DFT results

* ordered Mg0.5Zn0.5O (space group Pmn21, #31), +0.8% (001) biaxial strain: HSE06@PBE calculated band gap 3.52 eV; vs experiment: Mg0.5Zn0.5O (alloy): band gap 4.5 eV (film)
* ordered Sn0.25Si0.75C (space group Amm2, #38): revPBE calculated band gap 0.86 eV
* ordered Ta0.25Nb0.75O2 (space group C2/m, #12): PBE calculated band gap 0.00 eV
* tantalum niobium chromium nitride (TaNb4CrN6) (space group P3m1, #156), +0.8% uniaxial deformation along [11-20]: PBEsol calculated band gap 0.00 eV
* ordered AlAs0.25P0.75 (space group P-43m, #215), constrained to the Ga4AsP3 lattice: GW (G0W0 from PBE) calculated band gap 1.94 eV
* scandium barium bismuth oxide (ScBa2BiO6) (space group Cmmm, #65), constrained to the ScPb2BiO6 lattice: r2SCAN calculated band gap 0.00 eV
* potassium lithium niobium oxide (KLiNb2O6) (space group R3m, #160): PW91 calculated band gap 2.16 eV
* titanium molybdenum aluminum carbide (Ti2MoAlC2) (space group P63mc, #186), -1% (11-20) biaxial strain: r2SCAN calculated band gap 0.00 eV
* ordered Sn0.2Si0.8C (space group R3m, #160): GFN1-xTB (tight binding) calculated band gap 2.18 eV
* HfTiNbN3 (space group I4mm), +3% biaxial strain in the (110) plane: PBE calculated band gap 0.00 eV
* Tl2CsScF6 (space group I4/m): LDA calculated band gap 3.86 eV
* L12 MgAg3: SCAN calculated band gap 0.00 eV